Simulation summary

| Crystal | Symmetry | Method | Energy above competing phases [meV/atom] |
|---|---|---|---|
| manganese platinum gallium oxide Mn₅PtGa₂O₁₂ | #71 | r2SCAN | 204 |
| V₃CrAsSe₃ | #156 | r2SCAN | 38 |
| potassium aurate | #71 | r²SCAN+rVV10 | 35 |
| Bi₂OCl₂F₂ | #2 | r²SCAN+rVV10 | 45 |